{"compound": "clean Ru(0001)", "system": "band of the skeletal bend at CH2 bonded to C and two Ru (mixed with the symmetric Ru-C stretch of CH2 bonded to C and two Ru; one mode per cell) at the reacting site after the step Et* → CH2=CH2* + H* (earlier: Et is adsorbed alone), 1.0 nm² per periodic cell", "method": "r2SCAN+rVV10", "remark": "not checked against measurements; the product may have lower forms", "infrared intensity (per cell, field normal to the surface) [km/mol]": 0.0}
{"compound": "alpha-Al₂O₃", "system": "O-site C paired with Al-site Zn, charge +2, spin 1/2, about C1 symmetry, nucleus: O with 4 Al at 1.84 to 1.97 Å, 2.62 Å from the atom with the most spin", "method": "HSE06", "principal ¹⁷O hyperfine value (smallest in size) [MHz]": -6.02, "principal ¹⁷O hyperfine value (middle in size) [MHz]": -6.19, "principal ¹⁷O hyperfine value (largest in size) [MHz]": -20.5, "core-polarization part of the isotropic ¹⁷O hyperfine coupling [MHz]": 3.53}
{"compound": "gas-phase ligand exchange between Mo(CH₂CHCH₂)₄ and Al(CH₃)₃ to form Mo(CH₂CHCH₂)₃(CH₃) and Al(CH₂CHCH₂)(CH₃)₂", "method": "transition-state theory with Eckart tunneling on r2SCAN-D4//ωB97X-D3(BJ)", "remark": "not checked against measurements; part of the path wasn't followed, so the barrier may be higher", "log10 of the rate constant in cm³ molecule⁻¹ s⁻¹ (100 °C, high-pressure limit)": -24.2, "log10 of the rate constant in cm³ molecule⁻¹ s⁻¹ (200 °C, high-pressure limit)": -22.2, "log10 of the rate constant in cm³ molecule⁻¹ s⁻¹ (300 °C, high-pressure limit)": -20.8, "log10 of the rate constant in cm³ molecule⁻¹ s⁻¹ (400 °C, high-pressure limit)": -19.8}
{"compound": "decomposition of adsorbed CHCHCC to adsorbed CHCC and adsorbed CH on Si/Ti-terminated Ti₅Si₃(0001)", "method": "rev-vdW-DF2", "remark": "the program warned about an electronic state; a much lower path may exist", "C-C distance in the transition state (breaking bond) [Å]": 1.92, "magnitude of the transition state's imaginary frequency (rigid slab) [cm-1]": 336, "net Bader charge on the adsorbate in the transition state [e]": -3.54, "zero-point correction to the forward barrier [eV]": -0.10}
{"compound": "CW", "space_group": "No. 187", "system": "Ar in an interstitial position, alternative low-energy site, Ar kicks out a host C atom and occupies its site, coordinated by 6 W and 8 C, 0.17 Å from the nearest ideal C position, with host C displaced off-lattice", "method": "r2SCAN", "remark": "not checked against measurements; the small cell strains the interstitial, raising its energy", "relative energy (above r2SCAN's most stable site, which has Ar next to 6 W and 9 C, host C displaced off the lattice sites; without zero-point energy) [eV]": 0.13}
{"compound": "amorphous SiO₂ slab carrying 4.1 F atoms per nm² of surface", "system": "etch step (*O)2SiF2 + CHF3(g) → (*O)SiF3 + *OCHF2 (CHF3 breaking the Si-O back bond; once the site has reacted with 1 HF), at the silicon atom that originally has 1.56 and 1.57 Å Si-F bonds and 1.60 and 1.60 Å Si-O bonds, losing the 1.60 Å bond, 1.45 nm² per cell", "method": "r2SCAN+rVV10", "remark": "one patch of a glass that a learned potential made; one site of one small amorphous model; the surface is metastable, as it has a lower form; charges from the smooth valence density", "total Bader charge of the atoms that came from the gas (at the transition state) [e]": -0.04, "total Bader charge of the atoms that came from the gas (with the products adsorbed) [e]": -0.23}
{"compound": "AsH3 adsorbed on Si(110), with one H on each top Si atom", "system": "coverage 0.80 per nm², intact", "method": "r2SCAN+rVV10", "shortest nonbonded distance from adsorbate As to surface H [Å]": 2.93, "largest change in As-H bond length on adsorption [Å]": 0.002}
{"compound": "amorphous In-Ga-Zn oxide (In:Ga:Zn = 1:2:1)", "system": "13 O atoms (those within 4 Å of the defect) at interstitial H (charge -1; as H on metal; nearest metals Zn at 1.6 Å, Zn at 1.8 Å, Zn at 2.9 Å, In at 3.3 Å and Ga at 3.5 Å)", "method": "r2SCAN", "remark": "not checked against measurements; a learned potential made the glass; usually not the lowest form at this charge; includes a lasting rearrangement of the glass; without the cell's charged background, about 0.2 eV higher per unit of positive charge", "mean initial-state O 1s binding-energy shift (relative to the same atoms without the defect) [eV]": 0.00}
{"compound": "gaseous ScCl2(NiPr2)", "system": "name: dichloro(diisopropylamido)scandium", "method": "G0W0@ωB97X-D3(BJ)//ωB97X-D3(BJ)", "remark": "not checked against measurements", "binding energy of occupied level 13 (counted from the highest, with levels of like energy grouped) [eV]": 15.5, "binding energy of occupied level 14 (counted from the highest, with levels of like energy grouped) [eV]": 16.2, "binding energy of occupied level 15 (counted from the highest, with levels of like energy grouped) [eV]": 17.1, "binding energy of occupied level 16 (counted from the highest, with levels of like energy grouped) [eV]": 18.6, "binding energy of occupied level 17 (counted from the highest, with levels of like energy grouped) [eV]": 20.3, "binding energy of occupied level 18 (counted from the highest, with levels of like energy grouped) [eV]": 23.0}
{"compound": "reactant complex of the gas-phase ligand exchange Mo(CH2CHCH2)Cp(CO)2 + Al(CH3)2Cl → MoCpCl(CO)2 + Al(CH2CHCH2)(CH3)2", "system": "2S+1 = 1", "method": "ωB97M-V//ωB97X-D3(BJ)", "remark": "not checked against measurements", "enthalpy at 298 K relative to the separated reactants [kJ/mol]": -67.4}
{"compound": "pristine (100) face of TiC", "system": "ordered monolayer of the phosphonic acid C6H7O3P (R-PO(OH)2 → RPO3H* + ½ H2, R = phenyl), coverage 3.06 molecules nm⁻², 2 per surface cell", "method": "optB88-vdW on rev-vdW-DF2 geometries", "remark": "not checked against measurements", "reaction energy per molecule (from the uncoated surface and the gas, negative if favourable) [eV]": -2.29}
{"compound": "amorphous InGaZnO_x (In/Ga/Zn molar ratio 1/4/1)", "system": "Ga atom (bonded to 4 O; 3.84 Å from the defect) at an O vacancy holding two H (charge +2; as one H on metal and a hydroxyl; the missing O was bonded to 2 Ga and 1 Zn; nearest metals Ga at 1.8 Å, Ga at 1.9 Å, Zn at 2.6 Å, Ga at 2.9 Å and Ga at 3.7 Å)", "method": "LAK on r2SCAN geometries", "remark": "such values missed their lab check; a learned potential made the glass", "quadrupole coupling C_Q of ⁷¹Ga [MHz]": 21.0}
{"compound": "S substituting for Si at the (101) twin boundary in C54 TiSi₂", "system": "1.24 nm⁻² solute, setting a < b < c", "method": "r2SCAN + Landauer transport", "remark": "this method missed its lab check on pure metals' clean boundaries; the solute hardly binds there; the solute's site lies off the boundary plane; may not be converged", "specific resistance added to the clean boundary's [fΩ m²]": 0.228, "specific resistance [fΩ m²]": 1.21, "mean electron reflection probability [%]": 43.8, "Landauer conductance per area [×10¹⁵ S/m²]": 0.3618}
{"compound": "(110) face of GaP, otherwise bare", "system": "reaction H2(g) + Cl* → H* + HCl(g) (exchange with a surface group; the molecule's H atom bonds to the surface group's Cl atom, and the rest of the molecule stays on the surface) at a surface Ga atom, an adjacent P capped with H, A_cell = 1.25 nm²", "method": "RPBE//r2SCAN+rVV10", "remark": "not checked against measurements", "reaction energy (from the separated reactants to the separated products) [eV]": 0.80, "reaction energy (from the separated reactants to the adsorbed products, before desorption) [eV]": 0.81, "desorption energy of the gaseous product [eV]": 0.00}
{"compound": "clean (110) surface of rutile-phase SnO₂ following HF adsorption to a coverage of 0.8 molecules/nm²", "system": "1.29 nm² slab cell", "method": "RPBE//r2SCAN+rVV10", "remark": "sensitive to the slab's thickness", "shift of the vacuum level from the unmodified surface (against the potential deep in the slab) [eV]": 0.05}
{"compound": "initially bare monoclinic WO3(001), after replacing 5.5 O per nm² by 2 Br each", "system": "removal of one surface atom as WO2Br2(g), 1.08 nm² cell", "method": "RPBE//r2SCAN+rVV10", "remark": "not checked against measurements; a rebuilt layer, which a real surface needn't reach; an upper bound", "removal energy (at the easiest site found, with any ligands taken from the surface) [eV]": -0.91}
{"compound": "initially bare Ir(111), after adsorbing 11.8 O per nm²", "system": "reaction O(g) → O(surface), 0.76 nm² cell", "method": "RPBE//r2SCAN+rVV10", "remark": "r2SCAN+rVV10 missed its lab check; a rebuilt layer, which a real surface needn't reach", "mean reaction energy (from zero up to this coverage) [eV]": -3.85}
{"compound": "gaseous Hf(OEt)3", "system": "name: triethoxohafnium", "method": "G0W0@ωB97X-D3(BJ)//ωB97X-D3(BJ)", "remark": "not checked against measurements", "binding energy of occupied level 13 (counted from the highest, with levels of like energy grouped) [eV]": 16.0, "binding energy of occupied level 14 (counted from the highest, with levels of like energy grouped) [eV]": 20.0, "binding energy of occupied level 15 (counted from the highest, with levels of like energy grouped) [eV]": 20.2, "binding energy of occupied level 16 (counted from the highest, with levels of like energy grouped) [eV]": 23.7, "binding energy of occupied level 17 (counted from the highest, with levels of like energy grouped) [eV]": 29.9, "binding energy of occupied level 18 (counted from the highest, with levels of like energy grouped) [eV]": 39.3}
{"compound": "Bi at the Σ13 (320)[001] STGB in fcc Cu", "system": "1 solute atom per 0.69 nm²", "method": "PBEsol", "remark": "the same calculation in r2SCAN missed its lab check", "segregation energy from a substitutional site in bulk Cu (negative if bound) (most stable site) [eV]": -1.47}
{"compound": "amorphous In-Zn-O with In:Zn = 5:1", "system": "O atom (bonded to 3 In; 2.66 Å from the defect) at interstitial H (charge +1; as a hydroxyl; nearest metals Zn at 2.5 Å, In at 2.6 Å, In at 2.6 Å, In at 3.0 Å and Zn at 3.2 Å)", "method": "LAK on r2SCAN geometries", "remark": "such values missed their lab check; a learned potential made the glass", "quadrupole coupling C_Q of ¹⁷O [MHz]": 4.75}
{"compound": "NTi", "space_group": "No. 225", "system": "Sn diffusing interstitially", "method": "RPBE on r2SCAN geometries", "remark": "not checked against measurements", "migration barrier (in all three dimensions) [eV]": 1.79, "solution energy at the highest saddle (against bulk Sn) [eV]": 15.91, "energy of the true interstitial above the lowest form, where it takes a host atom's site [eV]": 0.65, "migration barrier as a true interstitial, never resting on a host atom's site [eV]": 1.14}
{"compound": "β-Si₃N₄(0001) with NH₂ and NH coverages of 6.0 and 6.0 nm⁻²", "system": "band of the scissor of NH2 bonded to Si (3 modes per cell) at the reacting site before the step N-H* + RuCp2 → N-Ru(C5H5)* + CpH, 1.5 nm² per periodic cell", "method": "r2SCAN+rVV10", "remark": "such values missed their lab check in r2SCAN+rVV10", "harmonic wavenumber (intensity-weighted mean) [cm-1]": 1530, "harmonic wavenumber with D in place of H [cm-1]": 1147}
{"compound": "amorphous In-Ga-Zn oxide (In:Ga:Zn = 4:2:3)", "system": "O atom (bonded to 3 In and 1 Zn; 3.11 Å from the defect) at an O vacancy with one H 3.5 Å away (charge -1; as H on metal; the missing O was bonded to 3 In and 1 Zn; the metals nearest to the vacant site are In at 1.9 Å, In at 2.2 Å, In at 2.2 Å, In at 2.4 Å and Zn at 2.9 Å)", "method": "LAK on r2SCAN geometries", "remark": "such values missed their lab check; a learned potential made the glass; it may ionize in a larger cell; metals trap two of the electrons, and in HSE06 such forms are almost never as stable as charge +1", "quadrupole coupling C_Q of ¹⁷O [MHz]": 2.19}
{"compound": "amorphous Ga-Zn oxide (Ga:Zn = 2:1)", "system": "O atom (bonded to 2 Ga and 1 Zn; 3.21 Å from the defect) at an O vacancy (charge 0; the missing O was bonded to 3 Ga; nearest metals Ga at 1.3 Å, Ga at 1.8 Å, Ga at 2.9 Å, Zn at 3.4 Å and Ga at 3.5 Å)", "method": "HSE06 on r2SCAN geometries", "remark": "such values missed their lab check; a learned potential made the glass; includes a lasting rearrangement of the glass", "quadrupole coupling C_Q of ¹⁷O [MHz]": 5.91}
{"compound": "wurtzite GaN", "space_group": "No. 186", "system": "Ga-site Ge paired with F in an interstitial position, charge +1, spin 1/2, about C1 symmetry, nucleus: Ga with 4 N at 1.94 to 1.96 Å, 1.95 Å from the atom with the most spin", "method": "HSE06", "remark": "this charge is never the stable one", "quadrupole coupling eQVzz/h of ⁶⁹Ga [MHz]": 17.4, "field-gradient asymmetry η": 0.69, "net spin on the atom (in its Voronoi cell) [electrons]": -0.007, "net s spin on the atom (in its PAW sphere) [electrons]": -0.004, "net p spin on the atom (in its PAW sphere) [electrons]": -0.010, "net d spin on the atom (in its PAW sphere) [electrons]": 0.004}
{"compound": "tetragonal perovskite O₃PbTi", "system": "Ti-site Ba", "method": "HSE06", "remark": "the host's gap is unsure", "transition level above valence band (0/-2) [eV]": 0.60, "transition level below conduction band (0/-2) [eV]": 2.51}
{"compound": "isolated slab with 8 metal-atom layers built from bulk ferroelectric Pca21 Hf₀.₅Zr₀.₅O₂ in the (011) orientation", "system": "unpassivated surfaces, -1.5% equibiaxial strain, polar direction c, Hf and Zr ordered in alternate layers", "method": "r2SCAN+rVV10", "remark": "not checked against measurements; it may have no barrier to the lower form; only metastable", "effective coordination number in cation layer 1 (counted from the polarization's positive face)": 5.4, "effective coordination number in cation layer 2 (counted from the polarization's positive face)": 6.7, "effective coordination number in cation layer 3 (counted from the polarization's positive face)": 6.4, "effective coordination number in cation layer 4 (counted from the polarization's positive face)": 6.3, "effective coordination number in cation layer 5 (counted from the polarization's positive face)": 6.6, "effective coordination number in cation layer 6 (counted from the polarization's positive face)": 6.8}
{"compound": "amorphous In-Ga-Zn oxide (In:Ga:Zn = 2:1:3)", "system": "O atom (bonded to 2 In and 2 Zn at 1.95 to 2.16 Å), defect-free, quenched sample 4", "method": "HSE06 on r2SCAN geometries", "remark": "such values missed their lab check; a learned potential made the glass", "quadrupole coupling C_Q of ¹⁷O [MHz]": -2.10}
{"compound": "CNTi₂", "space_group": "No. 141", "system": "C-site Cd, atomically ordered alloy", "method": "optB86b-vdW on r2SCAN geometries", "remark": "not checked against measurements", "solution energy (against bulk Cd and diamond) [eV]": 7.32}
{"compound": "amorphous ZrO2 on amorphous Al2O3", "system": "O atom (bonded to 4 Zr at 2.08 to 2.36 Å; 2.3 Å from the defect's centre; 5.9 Å into the amorphous ZrO2 from the interface) at an O vacancy (charge 0; 5.6 Å into the amorphous ZrO2 from the interface) in a stack", "method": "HSE06 ΔSCF", "remark": "atoms' shifts narrowly missed their lab check; one small model of the interface", "core-level O 1s binding-energy shift (relative to the mean line inside the amorphous ZrO2 without the defect) [eV]": 0.51}
{"compound": "amorphous In₂O₃", "system": "O atom (bonded to 4 In; 3.42 Å from the defect) at interstitial H (charge +1; as a hydroxyl; nearest metals In at 2.6 Å, In at 2.6 Å, In at 2.6 Å, In at 2.7 Å and In at 2.8 Å)", "method": "LAK on r2SCAN geometries", "remark": "such values missed their lab check; a learned potential made the glass", "quadrupole coupling C_Q of ¹⁷O [MHz]": 1.17}
{"compound": "aqueous cleavage of the Ge-H bond of GeH3-H by F⁻ with NH4⁺", "system": "microsolvated by 3 additional H2O, c(preassociated etchant) = 1 mol/L, direct path without an adduct", "method": "PBE0-D3(BJ)/SMD//B3LYP-D4", "remark": "this method missed its lab check", "Gibbs energy of the reactant complex relative to the separated reactants (25 °C) [kJ/mol]": 27.1, "Gibbs energy of the transition state relative to the separated reactants (Ge-F forms, Ge-H breaks and H transfer, 25 °C) [kJ/mol]": 140.9, "Gibbs energy of the product complex relative to the separated reactants (25 °C) [kJ/mol]": 51.2}